PtIrHf in Cmcm, orthorhombic by DFT (r2SCAN) => total DOS at the Fermi energy calculated with SOC 0.58 per eV per atom, binding energy per atom relative to free atoms (SOC included) 6.81 eV atom⁻¹
Al3Nd2Ge4 in Cmce, orthorhombic by DFT (r2SCAN) => average QTAIM charge of Nd 1.45 e, average QTAIM charge of Al 1.38 e, average QTAIM charge of Ge -1.76 e
SnSe in P21/m by r2SCAN+rVV10 => effective hole mass parallel to b 0.088 mₑ, m* of holes at 7° from the a-axis 0.16 mₑ, hole effective mass mh* at 7° from the (001) normal 0.44 mₑ; vs measured: SnSe (orthorhombic, distorted NaCl, Pnma): hole mass 0.15 m_e
Nb4LaNaO12 in I4/mmm, tetragonal by DFT (r2SCAN) => electron effective mass in the ab plane 0.32 mₑ
Sr3AlP3 in Cmce by r2SCAN+rVV10 => c-axis hole effective mass 0.85 mₑ, effective hole mass parallel to b 1.7 mₑ, mh* along a 4.5 mₑ
PbSr2BaF8 in I4/mmm, tetragonal by r2SCAN + spin-orbit coupling => spin-orbit-induced spin splitting in the valence band 0.00 meV, spin-splitting coefficient αVB 0.00 eV Å, CB spin splitting 0.00 meV, conduction-band spin-splitting coefficient α 0.00 eV Å
Sb2XeF12 in P21, monoclinic by r2SCAN+rVV10 => theoretical Eg (direct) 3.41 eV, theoretical energy gap including spin-orbit interaction 3.18 eV
EuLiFr2Cl6 in Fm-3m, cubic by r2SCAN+rVV10 => n(Eu 5d) per atom summed over filled states 1.8, n(Eu 4f) per atom summed over filled states 6.3, normalized first moment of the occupied Eu 4f projected density of states about the VBM -1.02 eV, n(Cl 3p) per atom summed over filled states 5.6, normalized first moment of the occupied Cl 3p projected density of states about the VBM -1.17 eV
Ag2GeTeO6 in P-31c by DFT (r2SCAN) => convex hull distance ΔE_hull 0.0 meV per atom, cohesive energy (E_coh) 3.93 eV atom⁻¹, crystallographic density Dx 6.63 g cm⁻³, heat of formation with spin-orbit effects included -1.023 eV atom⁻¹
Ba5As2 in C2/c, monoclinic by r2SCAN+rVV10 => N_5d(EF) of Ba in states/(eV·Ba atom) 0.56, N_4s(EF) of As in states/(eV·As atom) 0.012, N_4p(EF) of As in states/(eV·As atom) 0.074
Dy2AuAl6Si4 in R-3m by DFT (r2SCAN) => real part of the relative permittivity at 633 nm 7.5, ε2 at 633 nm 22
BeICl in C2/m, monoclinic by hybrid DFT (HSE06) => theoretical Eg 5.78 eV
Ga6V6Sc in Immm, orthorhombic by DFT (r2SCAN) => n(Sc 3d) per atom summed over filled states 1.9, occupied Sc 3d band centre relative to EF -1.60 eV, n(V 3d) per atom summed over filled states 3.9, occupied V 3d band centre relative to EF -1.45 eV, n(Ga 4s) per atom summed over filled states 1.2, occupied Ga 4s band centre relative to EF -6.31 eV
Sc4MgZn5 in P4/mmm by DFT (r2SCAN) => N_3d(EF) of Sc in states/(eV·Sc atom) 1.20, N_3d(EF) of Zn in states/(eV·Zn atom) 0.017
L11 CoPt in R-3m by DFT (r2SCAN) => mean Bader basin volume V_Bader of Co 10.7 Å³, mean Bader basin volume V_Bader of Pt 16.0 Å³
Zn4MgY in F-43m, cubic by DFT (r2SCAN) => formation enthalpy -0.26 eV atom⁻¹
AuIr2Y6Te3 in C2/m, monoclinic by r2SCAN+rVV10 => total DOS at the Fermi energy calculated with SOC 0.43 per eV per atom
LaAuO in P4/nmm by DFT (r2SCAN) => cell volume per atom 20.7 Å³ per atom
Ni10GeB3 in Fm-3m, cubic by DFT (r2SCAN) => N_3d(EF) of Ni in states/(eV·Ni atom) 0.38, N_4s(EF) of Ge in states/(eV·Ge atom) 0.030, N_4p(EF) of Ge in states/(eV·Ge atom) 0.18, N_2p(EF) of B in states/(eV·B atom) 0.085
InCuPdBa in R3m, rhombohedral by DFT (r2SCAN) => elastic constant C11 105 GPa, elastic constant C12 54.5 GPa, elastic constant C13 22.1 GPa, elastic constant C33 70.8 GPa, elastic constant C44 11.1 GPa, elastic constant C14 -2.5 GPa
RhCoMnTi in F-43m, cubic by DFT (r2SCAN) => interband part of Im ε(ω) at a photon energy of 3 eV 29, interband part of Im ε(ω) at a photon energy of 5 eV 9.3
Mg4Ag3Sn in R-3m by DFT (r2SCAN) => mean interband ε″ (800–2500 nm) 39
BiIn2As in I-42d, tetragonal by r2SCAN+rVV10 => average QTAIM charge of In 0.63 e, average QTAIM charge of Bi -0.45 e, average QTAIM charge of As -0.81 e
Na4HfO4 in P-1 by hybrid DFT (HSE06) => theoretical Eg (direct) 4.46 eV, theoretical energy gap including spin-orbit interaction 4.41 eV, theoretical SOC-corrected minimum direct gap 4.45 eV
AlCu in P21/m, monoclinic by DFT (r2SCAN) => real part of the relative permittivity at 633 nm -2.8, ε2 at 633 nm 30
Sn2Au3Pd2 in C2/m, monoclinic by DFT (r2SCAN) (remark: metallic, and in good metals electrons carry most of the heat) => Pugh's ratio B/G 5.46, longitudinal acoustic velocity 3.29 km s⁻¹, shear sound velocity 1.26 km s⁻¹, Debye velocity 1.43 km s⁻¹, θD 162 K, amorphous limit of the lattice thermal conductivity 0.47 W/m·K
UNaCs2Cl6 in Fm-3m, cubic by r2SCAN+U => U spin moment magnitude (with SOC) 2.60 μB, total spin magnetization with SOC 2.90 μB per formula unit
AgPd7Sb2 in I4/mmm, tetragonal by DFT (r2SCAN) => total DOS at the Fermi energy calculated with SOC 0.34 per eV per atom
GaInCo2Fe2Ti2 in P-4m2, tetragonal by DFT (r2SCAN) => maximum spin moment within an atomic sphere 2.18 μB, mean spin splitting ⟨ΔEs⟩ of the filled bands (topmost 1 eV) 0.066 eV, avg. spin splitting (CBM to CBM + 1 eV) 0.050 eV, maximum spin polarisation of the current 19 %, altermagnetic stabilisation energy, min E_other − min EAM 2.2 meV per magnetic atom
YIrAl4Ge2 in R-3m by DFT (r2SCAN) => reflectivity (450 nm) 50 %, reflectivity (550 nm) 57 %, reflectivity (633 nm) 56 %, reflectivity (650 nm) 55 %
SnGaCl3 in R-3, rhombohedral by r2SCAN+rVV10 => splitting of the top two valence bands 0.24 eV
Cd2ZrF8·6H2O in C2/c, monoclinic by r2SCAN+rVV10 => effective hole mass for density of states calculations 12 mₑ, NV (300 K) 1e+21 per cm³, splitting of the top two valence bands 0.00 eV